First-principles data

Q: What does r2SCAN give for the (110) surface plane of TiTaMo intermetallic (I4mm, tetragonal)?
A: The work function φ is 4.65 eV.

Task: estimate the r2SCAN result for the (101) surface plane of calcium nickel germanide CaNiGe (Pnma, orthorhombic) (no spin).
Answer: work function φ 2.49 eV

Q: What does r2SCAN give for the (101) surface plane of yttrium rhodium silicide Y$_2$Rh$_2$Si (C2/c, monoclinic)?
A: The work function φ is 3.57 eV.

Task: estimate the r2SCAN+rVV10 result for the (213) surface of PtCuZn2 (I4/mmm).
Answer: work function φ 4.64 eV

Task: estimate the r2SCAN result for the (0001) surface plane of sodium hafnium sulfide NaHfS$_2$ (P6$_3$/mmc, hexagonal).
Answer: work function φ 2.34 eV

Q: What does r2SCAN give for the (010) surface plane of ThCo intermetallic (Cmcm, orthorhombic) (no spin)?
A: The work function φ is 2.69 eV.

Q: What does r2SCAN give for the (001) surface of CsTa9W4GaBi4 (Pmma)?
A: The work function φ is 4.88 eV.

Task: estimate the r2SCAN result for the (112) surface of NbRh (P4/mmm).
Answer: work function φ 3.86 eV

Q: What does r2SCAN give for the (113) surface plane of vanadium boride V$_5$B$_6$ (Pmma, orthorhombic)?
A: The work function φ is 4.65 eV.

Task: estimate the r2SCAN+rVV10 result for the (110) surface of Ni2SnAs (Pbcm) (no spin).
Answer: work function φ 4.73 eV

Task: estimate the r2SCAN result for the (21-30) surface of LaFe3Pt2 (P6/mmm).
Answer: work function φ 3.36 eV

Task: estimate the r2SCAN result for the (010) surface plane of Sc$_3$ZrGaSi$_2$Te (Cmcm, orthorhombic).
Answer: work function φ 3.88 eV

Task: estimate the r2SCAN result for the (131) surface plane of YNi$_4$Sn intermetallic (Cmmm, orthorhombic) (no spin).
Answer: work function φ 4.21 eV

Task: estimate the r2SCAN+rVV10 result for the (100) surface plane of bismuth niobium sulfide BiNb$_2$S$_4$ (Pmc2$_1$, orthorhombic).
Answer: work function φ 4.35 eV

Q: What does r2SCAN give for the (001) surface of CoPt2 (I4/mmm)?
A: The work function φ is 5.23 eV.

Task: estimate the r2SCAN result for the (112) surface of NdCu2Si2 (I4/mmm).
Answer: work function φ 4.20 eV

Q: What does r2SCAN give for the (113) surface plane of MgPtGa$_2$ intermetallic (Cmcm, orthorhombic)?
A: The work function φ is 4.22 eV.

Q: What does r2SCAN+rVV10 give for the (10$\bar{1}$1) surface plane of BaSn$_2$Bi intermetallic (R$\bar{3}$m, rhombohedral)?
A: The work function φ is 2.92 eV.

Q: What does PBEsol give for the (10-10) surface of Ca2Th3Ge3 (P63/mcm)?
A: The work function φ is 3.78 eV.

Task: estimate the r2SCAN+rVV10 result for the (310) surface plane of palladium mercury antimonide Pd$_4$HgSb$_{12}$ (Im$\bar{3}$, cubic).
Answer: work function φ 4.65 eV

Task: estimate the r2SCAN result for the (311) surface of Ti6Al2O (Fm-3m).
Answer: work function φ 3.87 eV

Q: What does r2SCAN give for the (101) surface of Ti2GeSeS4 (P21/m)?
A: The work function φ is 5.12 eV.

Q: What does r2SCAN give for the (0001) surface plane of copper scandium oxide Cu$_3$Sc$_4$O$_8$ (R$\bar{3}$m, rhombohedral)?
A: The work function φ is 6.15 eV.

Task: estimate the r2SCAN result for the (210) surface plane of molybdenum zinc silicide Mo$_2$ZnSi$_2$ (P4/mbm, tetragonal).
Answer: work function φ 4.48 eV

Q: What does r2SCAN give for the (212) surface plane of W$_2$NiRu intermetallic (P4/mmm, tetragonal) (no spin)?
A: The work function φ is 4.67 eV.

Q: What does r2SCAN give for the (20$\bar{2}$1) surface plane of Ag$_3$Zn intermetallic (P6$_3$/mmc, hexagonal)?
A: The work function φ is 4.35 eV.

Task: estimate the r2SCAN result for the (110) surface plane of tantalum niobium oxide TaNb$_2$O$_6$ (P$\bar{4}$2$_1$m, tetragonal).
Answer: work function φ 3.66 eV

Q: What does r2SCAN+rVV10 give for the (110) surface plane of LiRuRhSn intermetallic (F$\bar{4}$3m, cubic)?
A: The work function φ is 4.47 eV.

Q: What does r2SCAN give for the (10$\bar{1}$6) surface plane of Sc$_3$Hf$_2$B$_4$N$_3$ (P6$_3$/mmc, hexagonal)?
A: The work function φ is 3.74 eV.

Task: estimate the r2SCAN result for the (310) surface plane of LiTa$_4$Os$_5$ intermetallic (C2/m, monoclinic).
Answer: work function φ 4.47 eV

Q: What does r2SCAN give for the (301) surface of Ru2RhGe3 (P212121)?
A: The work function φ is 5.05 eV.

Task: estimate the r2SCAN result for the (101) surface of Sc2TaN3 (Pnma).
Answer: work function φ 1.80 eV